crystal & symmetry & method & E_f [eV atom⁻¹] \\
\hline
EuPuF6 & R-3m & r²SCAN+U & -4.00 \\
BaNiPdZn & R3m & DFT-r2SCAN & -0.35 \\
Cs2WI2Cl4 & I4/mmm & r²SCAN+U+rVV10 & -1.46 \\
Rb2AgNbSe4 & Fddd & r²SCAN+rVV10 & -1.08 \\
Sc2Co5InB2 & P4/mbm & DFT-r2SCAN & -0.39 \\
Ba4YPu3O12 & P-1 & r²SCAN+U & -3.38 \\
Sr2CaAs2 & P-3m1 & r²SCAN+rVV10 & -1.30 \\
Ba8RhAu2In & P2/m & DFT-r2SCAN & -0.41 \\
C17H16BrNO3S & P-1 & r²SCAN+rVV10 & -0.15 \\
Mg4Pd2InAl & P-6m2 & DFT-r2SCAN & -0.47 \\
BaGdAgFeO5 & P4mm & r²SCAN+U & -2.25 \\
Zr3CAs & Cmcm & DFT-r2SCAN & -1.10 \\